At the scalar-relativistic CCSD(T) level, a two-atom system of uncharged Ti and Ni in free space (zero of energy at infinitely separated atoms, lowest electronic state obtained) (remark: not checked against measurements) shows an interaction energy (1.2 Å apart) of 19.91 eV, an interaction energy (1.3 Å apart) of 10.51 eV, an interaction energy (1.4 Å apart) of 5.045 eV, an interaction energy (1.5 Å apart) of 2.230 eV and an interaction energy (1.6 Å apart) of 0.135 eV. At the scalar-relativistic MP2 level, a two-atom system of uncharged C and Sn in free space (zero of energy at infinitely separated atoms, lowest electronic state obtained) (remark: not checked against measurements) shows an interaction energy (1 Å apart) of 48.27 eV, an interaction energy (1.1 Å apart) of 29.86 eV, an interaction energy (1.2 Å apart) of 17.82 eV, an interaction energy (1.3 Å apart) of 9.869 eV, an interaction energy (1.4 Å apart) of 4.681 eV and an interaction energy (1.5 Å apart) of 1.391 eV. According to scalar-relativistic CCSD(T), an isolated pair of neutral Br and Pt atoms (lowest electronic state found, relative to the separate atoms) (remark: not checked against measurements; lacks spin-orbit coupling, which matters here) has an interaction energy (1.8 Å apart) of 1.220 eV, an interaction energy (2 Å apart) of -2.026 eV and an interaction energy (2.2 Å apart) of -2.928 eV. According to scalar-relativistic Hartree-Fock, an isolated pair of neutral Kr and Bi atoms (lowest electronic state found, relative to the separate atoms) (remark: not checked against measurements) has an interaction energy (0.35 Å apart) of 10213.9 eV, an interaction energy (0.4 Å apart) of 7065.1 eV, an interaction energy (0.45 Å apart) of 4976.3 eV, an interaction energy (0.5 Å apart) of 3556.3 eV, an interaction energy (0.6 Å apart) of 1949.7 eV and an interaction energy (0.7 Å apart) of 1154.6 eV. According to scalar-relativistic Hartree-Fock, a two-atom system of uncharged Cr and Zn in free space (zero of energy at infinitely separated atoms, lowest electronic state obtained) (remark: not checked against measurements) has an interaction energy (0.6 Å apart) of 625.5 eV, an interaction energy (0.7 Å apart) of 360.2 eV, an interaction energy (0.8 Å apart) of 222.0 eV, an interaction energy (0.9 Å apart) of 142.6 eV, an interaction energy (1 Å apart) of 94.07 eV and an interaction energy (1.1 Å apart) of 61.81 eV. According to scalar-relativistic PBE0, a two-atom system of uncharged Li and Kr in free space (zero of energy at infinitely separated atoms, lowest electronic state obtained) (remark: not checked against measurements) has an interaction energy (0.8 Å apart) of 69.62 eV, an interaction energy (0.9 Å apart) of 48.46 eV, an interaction energy (1 Å apart) of 34.18 eV, an interaction energy (1.1 Å apart) of 24.06 eV, an interaction energy (1.2 Å apart) of 16.80 eV and an interaction energy (1.3 Å apart) of 11.64 eV. According to scalar-relativistic MP2, a two-atom system of uncharged Sc and Cs in free space (zero of energy at infinitely separated atoms, lowest electronic state obtained) (remark: not checked against measurements) has an interaction energy (0.4 Å apart) of 3561.8 eV, an interaction energy (0.45 Å apart) of 2602.1 eV, an interaction energy (0.5 Å apart) of 1931.2 eV, an interaction energy (0.6 Å apart) of 1079.8 eV, an interaction energy (0.7 Å apart) of 646.1 eV and an interaction energy (0.8 Å apart) of 415.5 eV. According to scalar-relativistic CCSD(T), an isolated pair of neutral K and Cr atoms (lowest electronic state found, relative to the separate atoms) (remark: not checked against measurements) has an interaction energy (0.2 Å apart) of 8744.5 eV, an interaction energy (0.25 Å apart) of 5500.4 eV, an interaction energy (0.3 Å apart) of 3605.2 eV, an interaction energy (0.35 Å apart) of 2443.5 eV, an interaction energy (0.4 Å apart) of 1701.9 eV and an interaction energy (0.45 Å apart) of 1225.0 eV. According to scalar-relativistic LDA, a two-atom system of uncharged Te and Cs in free space (zero of energy at infinitely separated atoms, lowest electronic state obtained) (remark: not checked against measurements) has an interaction energy (1.4 Å apart) of 75.91 eV, an interaction energy (1.5 Å apart) of 53.21 eV, an interaction energy (1.6 Å apart) of 37.05 eV, an interaction energy (1.8 Å apart) of 17.69 eV, an interaction energy (2 Å apart) of 7.760 eV and an interaction energy (2.2 Å apart) of 2.454 eV. At the scalar-relativistic MP2 level, an isolated pair of neutral F and I atoms (lowest electronic state found, relative to the separate atoms) (remark: not checked against measurements) shows an interaction energy (0.2 Å apart) of 8667.4 eV, an interaction energy (0.25 Å apart) of 5338.2 eV, an interaction energy (0.3 Å apart) of 3526.6 eV, an interaction energy (0.35 Å apart) of 2458.6 eV, an interaction energy (0.4 Å apart) of 1761.9 eV and an interaction energy (0.45 Å apart) of 1276.0 eV. According to scalar-relativistic ωB97M-V, a two-atom system of uncharged O and Rh in free space (zero of energy at infinitely separated atoms, lowest electronic state obtained) (remark: not checked against measurements) has an interaction energy (0.45 Å apart) of 978.3 eV, an interaction energy (0.5 Å apart) of 723.3 eV, an interaction energy (0.6 Å apart) of 390.3 eV, an interaction energy (0.7 Å apart) of 210.8 eV, an interaction energy (0.8 Å apart) of 116.5 eV and an interaction energy (0.9 Å apart) of 65.69 eV. According to scalar-relativistic LDA, an isolated pair of neutral Ti and V atoms (lowest electronic state found, relative to the separate atoms) (remark: not checked against measurements) has an interaction energy (0.5 Å apart) of 959.8 eV, an interaction energy (0.6 Å apart) of 524.0 eV, an interaction energy (0.7 Å apart) of 278.8 eV, an interaction energy (0.8 Å apart) of 156.7 eV, an interaction energy (0.9 Å apart) of 92.54 eV and an interaction energy (1 Å apart) of 53.03 eV. At the scalar-relativistic CCSD(T) level, a two-atom system of uncharged N and V in free space (zero of energy at infinitely separated atoms, lowest electronic state obtained) (remark: not checked against measurements) shows an interaction energy (0.8 Å apart) of 59.42 eV, an interaction energy (0.9 Å apart) of 31.06 eV, an interaction energy (1 Å apart) of 15.37 eV, an interaction energy (1.1 Å apart) of 6.298 eV, an interaction energy (1.2 Å apart) of 0.905 eV and an interaction energy (1.3 Å apart) of -2.229 eV. According to scalar-relativistic MP2, a two-atom system of uncharged Rh and In in free space (zero of energy at infinitely separated atoms, lowest electronic state obtained) (remark: not checked against measurements) has an interaction energy (1.5 Å apart) of 24.98 eV, an interaction energy (1.6 Å apart) of 14.48 eV, an interaction energy (1.8 Å apart) of 3.176 eV, an interaction energy (2 Å apart) of -1.431 eV and an interaction energy (2.2 Å apart) of -2.161 eV. According to scalar-relativistic ωB97M-V, a two-atom system of uncharged Mg and Br in free space (zero of energy at infinitely separated atoms, lowest electronic state obtained) (remark: not checked against measurements) has an interaction energy (0.5 Å apart) of 868.9 eV, an interaction energy (0.7 Å apart) of 296.6 eV, an interaction energy (0.8 Å apart) of 179.6 eV, an interaction energy (0.9 Å apart) of 114.5 eV, an interaction energy (1 Å apart) of 76.37 eV and an interaction energy (1.1 Å apart) of 52.45 eV. At the scalar-relativistic CCSD(T) level, an isolated pair of neutral S and Cd atoms (lowest electronic state found, relative to the separate atoms) (remark: not checked against measurements) shows an interaction energy (1.2 Å apart) of 46.24 eV, an interaction energy (1.3 Å apart) of 30.13 eV, an interaction energy (1.4 Å apart) of 19.38 eV, an interaction energy (1.5 Å apart) of 12.12 eV, an interaction energy (1.6 Å apart) of 7.214 eV and an interaction energy (1.8 Å apart) of 1.804 eV. At the scalar-relativistic Hartree-Fock level, a two-atom system of uncharged Ne and Cl in free space (zero of energy at infinitely separated atoms, lowest electronic state obtained) (remark: not checked against measurements) shows an interaction energy (0.9 Å apart) of 57.66 eV, an interaction energy (1 Å apart) of 37.67 eV, an interaction energy (1.1 Å apart) of 25.86 eV, an interaction energy (1.2 Å apart) of 18.50 eV, an interaction energy (1.3 Å apart) of 13.50 eV and an interaction energy (1.4 Å apart) of 9.830 eV. According to scalar-relativistic LDA, an isolated pair of neutral N and Mn atoms (lowest electronic state found, relative to the separate atoms) (remark: not checked against measurements) has an interaction energy (0.9 Å apart) of 27.05 eV, an interaction energy (1 Å apart) of 12.70 eV, an interaction energy (1.1 Å apart) of 4.353 eV, an interaction energy (1.2 Å apart) of -0.485 eV, an interaction energy (1.3 Å apart) of -3.081 eV and an interaction energy (1.4 Å apart) of -4.225 eV. According to scalar-relativistic r²SCAN, an isolated pair of neutral Mo and Pt atoms (lowest electronic state found, relative to the separate atoms) (remark: not checked against measurements) has an interaction energy (0.35 Å apart) of 10921.9 eV, an interaction energy (0.4 Å apart) of 7500.3 eV, an interaction energy (0.45 Å apart) of 5224.5 eV, an interaction energy (0.5 Å apart) of 3703.1 eV, an interaction energy (0.6 Å apart) of 2005.7 eV and an interaction energy (0.7 Å apart) of 1159.6 eV. At the scalar-relativistic MP2 level, an isolated pair of neutral B and C atoms (lowest electronic state found, relative to the separate atoms) (remark: not checked against measurements) shows an interaction energy (0.6 Å apart) of 59.06 eV, an interaction energy (0.7 Å apart) of 36.02 eV, an interaction energy (0.9 Å apart) of 9.660 eV, an interaction energy (1 Å apart) of 3.287 eV, an interaction energy (1.1 Å apart) of -0.681 eV and an interaction energy (1.2 Å apart) of -2.680 eV. At the scalar-relativistic CCSD(T) level, a two-atom system of uncharged Ni and Ta in free space (zero of energy at infinitely separated atoms, lowest electronic state obtained) (remark: not checked against measurements; less sure, as one determinant describes the pair poorly) shows an interaction energy (0.8 Å apart) of 390.1 eV and an interaction energy (0.9 Å apart) of 223.6 eV. According to scalar-relativistic Hartree-Fock, a two-atom system of uncharged Fe and Hg in free space (zero of energy at infinitely separated atoms, lowest electronic state obtained) (remark: not checked against measurements) has an interaction energy (0.35 Å apart) of 7479.3 eV, an interaction energy (0.4 Å apart) of 5081.4 eV, an interaction energy (0.45 Å apart) of 3579.1 eV, an interaction energy (0.5 Å apart) of 2589.6 eV, an interaction energy (0.6 Å apart) of 1398.3 eV and an interaction energy (0.7 Å apart) of 774.2 eV. According to scalar-relativistic CCSD(T), a two-atom system of uncharged Ag and Tl in free space (zero of energy at infinitely separated atoms, lowest electronic state obtained) (remark: not checked against measurements; lacks spin-orbit coupling, which matters here) has an interaction energy (1.2 Å apart) of 137.8 eV, an interaction energy (1.3 Å apart) of 90.79 eV, an interaction energy (1.4 Å apart) of 59.34 eV, an interaction energy (1.5 Å apart) of 38.33 eV, an interaction energy (1.6 Å apart) of 24.43 eV and an interaction energy (1.8 Å apart) of 9.098 eV. At the scalar-relativistic PBE0 level, a two-atom system of uncharged P and Cl in free space (zero of energy at infinitely separated atoms, lowest electronic state obtained) (remark: not checked against measurements) shows an interaction energy (0.45 Å apart) of 870.4 eV, an interaction energy (0.5 Å apart) of 645.3 eV, an interaction energy (0.6 Å apart) of 380.6 eV, an interaction energy (0.7 Å apart) of 242.5 eV, an interaction energy (0.8 Å apart) of 163.3 eV and an interaction energy (0.9 Å apart) of 110.4 eV. According to scalar-relativistic PBE0, a two-atom system of uncharged Cr and Fe in free space (zero of energy at infinitely separated atoms, lowest electronic state obtained) (remark: not checked against measurements) has an interaction energy (0.2 Å apart) of 11435.9 eV, an interaction energy (0.25 Å apart) of 6940.9 eV, an interaction energy (0.3 Å apart) of 4440.8 eV, an interaction energy (0.35 Å apart) of 2996.2 eV, an interaction energy (0.4 Å apart) of 2117.7 eV and an interaction energy (0.45 Å apart) of 1534.8 eV. At the scalar-relativistic Hartree-Fock level, a two-atom system of uncharged Xe and Ba in free space (zero of energy at infinitely separated atoms, lowest electronic state obtained) (remark: not checked against measurements) shows an interaction energy (0.35 Å apart) of 10662.1 eV, an interaction energy (0.4 Å apart) of 7394.5 eV, an interaction energy (0.45 Å apart) of 5298.7 eV, an interaction energy (0.5 Å apart) of 3862.8 eV, an interaction energy (0.6 Å apart) of 2135.0 eV and an interaction energy (0.7 Å apart) of 1312.7 eV. According to scalar-relativistic LDA, an isolated pair of neutral N and Cr atoms (lowest electronic state found, relative to the separate atoms) (remark: not checked against measurements) has an interaction energy (0.1 Å apart) of 12027.2 eV, an interaction energy (0.125 Å apart) of 8395.4 eV, an interaction energy (0.15 Å apart) of 6132.9 eV, an interaction energy (0.2 Å apart) of 3532.1 eV, an interaction energy (0.25 Å apart) of 2184.0 eV and an interaction energy (0.3 Å apart) of 1435.1 eV. According to scalar-relativistic Hartree-Fock, a two-atom system of uncharged As and Te in free space (zero of energy at infinitely separated atoms, lowest electronic state obtained) (remark: not checked against measurements) has an interaction energy (1.4 Å apart) of 39.06 eV, an interaction energy (1.5 Å apart) of 25.88 eV, an interaction energy (1.6 Å apart) of 16.72 eV, an interaction energy (1.8 Å apart) of 6.131 eV, an interaction energy (2 Å apart) of 1.522 eV and an interaction energy (2.2 Å apart) of -0.204 eV. According to scalar-relativistic r²SCAN, a two-atom system of uncharged Ni and Nb in free space (zero of energy at infinitely separated atoms, lowest electronic state obtained) (remark: not checked against measurements) has an interaction energy (0.6 Å apart) of 1004.4 eV, an interaction energy (0.7 Å apart) of 539.3 eV, an interaction energy (0.8 Å apart) of 301.1 eV, an interaction energy (0.9 Å apart) of 175.2 eV, an interaction energy (1 Å apart) of 104.6 eV and an interaction energy (1.1 Å apart) of 62.53 eV. At the scalar-relativistic MP2 level, a two-atom system of uncharged Sr and Te in free space (zero of energy at infinitely separated atoms, lowest electronic state obtained) (remark: not checked against measurements) shows an interaction energy (0.4 Å apart) of 5449.0 eV, an interaction energy (0.45 Å apart) of 3877.1 eV, an interaction energy (0.5 Å apart) of 2861.3 eV, an interaction energy (0.6 Å apart) of 1666.1 eV, an interaction energy (0.7 Å apart) of 1000.0 eV and an interaction energy (0.8 Å apart) of 605.1 eV. According to scalar-relativistic PBE0, a two-atom system of uncharged Be and Ru in free space (zero of energy at infinitely separated atoms, lowest electronic state obtained) (remark: not checked against measurements) has an interaction energy (0.125 Å apart) of 8156.9 eV, an interaction energy (0.15 Å apart) of 5898.6 eV, an interaction energy (0.2 Å apart) of 3460.2 eV, an interaction energy (0.25 Å apart) of 2243.6 eV, an interaction energy (0.3 Å apart) of 1509.3 eV and an interaction energy (0.35 Å apart) of 1034.2 eV. According to scalar-relativistic ωB97M-V, a two-atom system of uncharged Si and Kr in free space (zero of energy at infinitely separated atoms, lowest electronic state obtained) (remark: not checked against measurements) has an interaction energy (0.5 Å apart) of 1046.2 eV, an interaction energy (0.6 Å apart) of 593.2 eV, an interaction energy (0.7 Å apart) of 354.3 eV, an interaction energy (0.8 Å apart) of 227.7 eV, an interaction energy (0.9 Å apart) of 153.7 eV and an interaction energy (1 Å apart) of 106.3 eV.